crystal	system	theory	remark	Al 2p3/2 CLS relative to the substrate component [eV]
amorphous Al2O3 with 7.2 OH per nm²	surface Al atom (bonded to 5 O, and to N of the adsorbate; 1.9 Å below the adsorbate-free surface's top heavy atom) beside reacted Al(NMe2)3 (turned into C6H19AlN3 (with H from the slab, on Al and O)), coverage 0.90 per nm²	HSE06 ΔSCF on r2SCAN+rVV10 geometries	its lab check passed, but had no case like this; one small patch, and a learned potential made the glass; the surface is metastable, as it has a lower form; other products may be lower	0.43